ωB97M-V/SMD//B3LYP-D4 with no outer waters predicts that aqueous [Cu(C6H4NO2)(H2O)4]⁺ (octahedral, doublet, ligand bound by 1 carboxyl O and 1 ring N; ligand, in any protonation state: picolinate) has an intrinsic atomic orbital (IAO) charge of the Cu atom of 1.42 e, an intrinsic atomic orbital charge on the picolinate ligand of -0.68 e, an average IAO charge per water ligand of 0.07 e, a q_IAO(most positive H) of 0.439 e and a spin population on Cu of 0.75.